Computed values

hexagonal GaN, Si_Ga–Mg_Ga, charge 0, C1 symmetry by HSE06 at r2SCAN's lattice → interatomic distance d_Si–N from the defect Si, averaged over 4 adjacent N atoms 1.777 angstrom